mBEEF gives Mg2HfPt3 [P-3m1] (remark: doubtful: it includes the strain energy of another functional's geometry) a formation energy of -1.05 eV per atom. r2SCAN+D4 gives a (11-20) slab of CuSrO6I [P312] (7.7 Å thick film) a largest spin moment on one atom of 0.656 μB. optB88-vdW gives KIrTeSe [C2/m] (remark: doubtful: it includes the strain energy of another functional's geometry) an energy of mixing from KIrTe2 and KIrSe2 in the R-3m structure of 25.91 meV/atom. SCAN predicts that CaAl2Se4 [I422] (remark: doubtful: it includes the strain energy of another functional's geometry) has a formation energy of -1.35 eV per atom. DFT (PBEsol) gives a (110) slab of La5As4S [I4/mmm] (12.1 Å thick film) a density of states within about 0.2 eV of the Fermi level of 0.245 states/eV per atom. hybrid DFT (HSE06) gives Mg3V2O8 (magnesium orthovanadate) [Cmce] a calculated widest gap near the Fermi level of 4.951 eV and a calculated gap between filled and empty levels of 4.951 eV. In the lab, it shows an optical gap of 3.85 eV (fundamental absorption boundary, optical absorption). DFT (r2SCAN) gives W incorporated on the Ta sublattice in AlB2-type tantalum diboride (substitution level 1/8) a density of states within about 0.4 eV of the Fermi level of 0.299 states/eV per atom. WC predicts that Fe incorporated on the Mn sublattice in GaCr3Mn2S8 [R-3m] (substitution level 1/4) (remark: doubtful: it includes the strain energy of another functional's geometry) has a substitution energy of 0.70 eV.